Ba₃Sr₃As₄P₂ (#189)
functional: DFT-r2SCAN
formation energy: -1.3 eV atom⁻¹

SrPtH₄ (#71)
functional: OFR2
formation energy: -0.6 eV atom⁻¹

RbCa2BO3Br2 (R32)
functional: DFT-r2SCAN
formation energy: -2.7 eV atom⁻¹

HfMoNi₂Ge₄ (#99)
functional: DFT-PBEsol
formation energy: -0.4 eV atom⁻¹

ordered CoSi₀.₅Ge₁.₅ (#224)
functional: LAK
remark: doubtful: it includes the strain energy of another functional's geometry
formation energy: 0.1 eV atom⁻¹

RbZnSbCl6 (P312)
functional: PET-OMAD-S+D3(BJ) (machine-learned potential)
formation energy: -1.3 eV atom⁻¹

BaAs₂ (#15)
functional: DFT-HSE06
formation energy: -0.8 eV atom⁻¹

ordered Li₃Sb₀.₂₅As₀.₇₅ (#221)
functional: DFT-PBEsol
formation energy: -0.7 eV atom⁻¹

YCuSe₂ (#166)
functional: DFT-r2SCAN
formation energy: -1.3 eV atom⁻¹

ordered Ti₀.₂₅Zr₀.₇₅N (#47)
functional: DFT-PBEsol
formation energy: -1.9 eV atom⁻¹

Sr₂ZnI₆ (#12)
functional: PET-OMat-S (machine-learned potential)
remark: doubtful: it includes the strain energy of another functional's geometry
formation energy: -1.4 eV atom⁻¹

Rb₂AuCl (#166)
functional: DFT (LDA)
formation energy: -1.1 eV atom⁻¹

Fe₂Mn₅CoAl₄ (#107)
functional: DFT-PBEsol
remark: doubtful
formation energy: -0.2 eV atom⁻¹

GaAlB₂N₄ (#160)
functional: AM05
remark: doubtful: it includes the strain energy of another functional's geometry
formation energy: -0.9 eV atom⁻¹

Ta9SnPb2 (C2/m)
functional: DFT-PBEsol
formation energy: 0.2 eV atom⁻¹

Ag₂CdSiSe₂Te₂ (#42)
functional: PET-MAD-S 1.6 (machine-learned potential)
formation energy: -0.3 eV atom⁻¹

MoCu₂ (#15)
functional: DFT-HSE06
remark: doubtful: it includes the strain energy of another functional's geometry
formation energy: 0.4 eV atom⁻¹

Hf₃Mo₂WN₆ (#155)
functional: BEEF-vdW
formation energy: -0.8 eV atom⁻¹

ordered PbS₀.₈Se₀.₂ (#12)
functional: PET-OMat-S (machine-learned potential)
formation energy: -0.6 eV atom⁻¹

LiTaTe2 (P63/mmc)
functional: DFT-r2SCAN
formation energy: -0.6 eV atom⁻¹

CsRbAu₂Cl₂F₄ (#8)
functional: AM05
remark: doubtful: it includes the strain energy of another functional's geometry
formation energy: -1.5 eV atom⁻¹

Pt₃Se₂ (#155)
functional: DFT-HSE06
remark: doubtful: it includes the strain energy of another functional's geometry
formation energy: -0.2 eV atom⁻¹

YInGa₂N₄ (#156)
functional: WC
formation energy: -0.7 eV atom⁻¹

CsInC2S6 (R-3)
functional: DFT-r2SCAN
formation energy: -0.3 eV atom⁻¹